Compound  Symmetry  Functional  Near-Fermi-level density of states (DOS, window half-width ≈ 0.4 eV) [states/eV per atom]
CaCu$_2$Sn$_2$  C2/m, monoclinic  LDA  0.369